Calculated properties

Task: estimate the rVV10 result for a 2D form of ErHCl (bilayer, one layer rotated by 180°, Cl directly above Cl).
Answer: unit cell dimension a 3.802 Å, thickness d from the bottommost to the topmost atom 15.84 Å and centre-to-centre interlayer spacing 9.649 Å

Task: estimate the r²SCAN+D3(BJ) result for a 2D form of InSb2Te4 (bilayer, parallel stacking, Te over Te).
Answer: unit cell dimension a 4.285 Å, ⟨dNN⟩ 3.026 Å, thickness d from the bottommost to the topmost atom 25.87 Å and centre-to-centre interlayer spacing 14.87 Å